First-principles data

GaAlP2 [R3m], (11-20) surface, 5.8 Å film by HSE06@PBE -> conduction band minimum below the vacuum level 4.81 eV
zinc blende gallium arsenide, (110) face, 16.3 Å film by r2SCAN+D3(BJ)+SOC -> conduction band minimum below the vacuum level 4.11 eV [measured: electron affinity 4.07 eV (single crystal, (110) face, photoelectric threshold minus gap)]
scotlandite (lead sulfite), (010) face, 10.6 Å film by DFT (PBEsol) -> conduction band minimum below the vacuum level 3.05 eV
In2AlP2As [P3m1, No. 156], (11-20) face, 10.4 Å film by r2SCAN+D3(BJ) -> conduction band minimum below the vacuum level 4.13 eV
Ga2TeSe [P-3m1, No. 164], two-dimensional (2D) nanosheet, 1 layer by PBE+D3 (remark: doubtful) -> conduction band minimum below the vacuum level 3.58 eV
Sr2TiSnO6 [I4/m], (100) surface, 5.6 Å film by DFT (PBE) -> conduction band minimum below the vacuum level 2.41 eV
β-silver telluride, (010) face, 4.5 Å film by DFT (PBE) -> conduction band minimum below the vacuum level 3.89 eV
HfWN2O2 [Pc, No. 7], (010) face, 10.1 Å film by DFT (PBEsol) -> conduction band minimum below the vacuum level 5.13 eV
TiSnS4, two-dimensional (2D) nanosheet by RPBE -> conduction band minimum below the vacuum level 6.21 eV
barium selenite (BaSeO3) [P21/m, No. 11], (010) face, 8.5 Å film by PBE0@PBE -> conduction band minimum below the vacuum level 1.56 eV
La3YO6 [P3m1, No. 156], (11-20) face, 3.8 Å film by DFT (PBEsol) -> conduction band minimum below the vacuum level 1.41 eV
yttrium niobate (YNbO4) [P2/c, No. 13], (001) face, 5.3 Å film by HSE06@PBE -> conduction band minimum below the vacuum level 2.38 eV
hexagonal diamond silicon [P63/mmc, No. 194], (10-10) face, 16.6 Å film, hydrogen-capped by DFT (PBEsol) -> conduction band minimum below the vacuum level 3.92 eV
Pb2SSe [P4mm], (110) surface, 18.4 Å film by HSE06@PBE -> conduction band minimum below the vacuum level 3.38 eV
PbSnSSe [R3m, No. 160], (11-20) face, 8.5 Å film by r2SCAN+rVV10 -> conduction band minimum below the vacuum level 3.49 eV
hexagonal diamond (carbon), (0001) face, 8.3 Å film, hydrogen-capped by PBE+D3(BJ) -> conduction band minimum below the vacuum level 0.90 eV